Computed values

We ran r2SCAN+rVV10 on hexagonal Ti2CoGa3 (P63/mmc) and found that its formation energy is -0.48 eV/atom. When Pd2SnSe3 (P-3m1) is calculated with DFT-HSE06 (remark: doubtful: it includes the strain energy of another functional's geometry), the formation energy is -0.41 eV/atom. We ran LAK on orthorhombic In3AlSbAs3 (Amm2) (remark: doubtful: it includes the strain energy of another functional's geometry) and found that its formation energy is -0.40 eV/atom. When Ti2PdPt (C2/m) is calculated with MS2 (remark: doubtful: it includes the strain energy of another functional's geometry), the formation energy is -0.77 eV/atom. We ran DFT-r2SCAN on TaNb5B8 (C2) and found that its formation energy is -0.84 eV/atom. When orthorhombic Ca2CuNiSi4 (Imm2) is calculated with DFT-r2SCAN, the formation energy is -0.45 eV/atom. We ran PET-OMat-S (machine-learned potential) on triclinic CaLaRh2Sn4 (P-1) and found that its formation energy is -0.71 eV/atom. We ran GAM on orthorhombic Fe5Pt4Ni (Pmmm) (remark: doubtful: it includes the strain energy of another functional's geometry) and found that its formation energy is -0.17 eV/atom.